Simulation summary

Task: estimate the r2SCAN result for a neutral germanium-on-selenium antisite (3-fold site) in Pd4GeSe8 (No. 119) (cell size N_atoms = 26).
Answer: density of states within about 0.4 eV of the Fermi energy 0.458 states/eV per atom

Task: estimate the r2SCAN result for V2O3 (C2/m).
Answer: density of states within about 0.4 eV of the Fermi energy 0.582 states/eV per atom

Task: estimate the HISS result for TaNb3V2C3 (No. 156).
Answer: density of states within about 0.4 eV of the Fermi energy 0.291 states/eV per atom

Q: What does r2SCAN give for a neutral tantalum vacancy (next to 12 Fe, 1 Mg and 3 Ta) in MgTa3Fe8 (No. 156) (cell size N_atoms = 36)?
A: The density of states within about 0.4 eV of the Fermi energy is 0.646 states/eV per atom, the spin polarization near the Fermi level is 3.32 %, the total spin moment per cell is 41.43 μB and the largest local spin magnetic moment μ_spin is 2.130 μB.

Q: What does r2SCAN give for WMoNbC3 (No. 6)?
A: The density of states within about 0.4 eV of the Fermi energy is 0.442 states/eV per atom, the Hill-averaged shear modulus G_H is 203.0 GPa, the aggregate Young's modulus Y (VRH) is 508.7 GPa, the Voigt-Reuss-Hill Poisson ratio ν_VRH is 0.253, the longitudinal wave speed c_L in a polycrystal is 7.641 km/s and the speed of sound (shear waves, polycrystal) is 4.394 km/s.

Task: estimate the OFR2 result for iridium-site niobium (site 1 of 2) in TaIr (No. 51) (substituted fraction x = 1/12).
Answer: density of states within about 0.4 eV of the Fermi energy 0.782 states/eV per atom

Q: What does PBEsol give for In2SbAsSn2S2 (Pm)?
A: The density of states within about 0.4 eV of the Fermi energy is 0.124 states/eV per atom and the formation energy referenced to the R3m phases of InSbSnS and InAsSnS is 2.152 meV per atom.

Task: estimate the PBEsol result for titanium-site lithium (7-fold site) in Ti5Te4 (No. 87) (substituted fraction x = 1/15).
Answer: density of states within about 0.4 eV of the Fermi energy 0.865 states/eV per atom

Task: estimate the r²SCAN+SOC result for aluminum-site germanium in Sr3Al2Si2 (No. 12) (substituted fraction x = 1/10).
Answer: density of states within about 0.4 eV of the Fermi energy 0.304 states/eV per atom

Task: estimate the r2SCAN result for Y6CoSn2 (No. 157) (remark: doubtful: the average over energy may be far from the value at the Fermi level itself, and can even change the other way).
Answer: density of states within about 0.4 eV of the Fermi energy 1.099 states/eV per atom

Task: estimate the rSCAN result for platinum-site gold in PtCuAl6 (No. 47) (25% Au doping) (remark: doubtful: the k-mesh, or the interpolation on it, may be too coarse).
Answer: density of states within about 0.4 eV of the Fermi energy 0.338 states/eV per atom

Task: estimate the HSE06 result for a neutral platinum vacancy (site 1 of 3) in MnPt7 (No. 139) (cell size N_atoms = 32).
Answer: density of states within about 0.4 eV of the Fermi energy 0.714 states/eV per atom, spin polarization near the Fermi level -5.93 % and largest local spin magnetic moment μ_spin 4.470 μB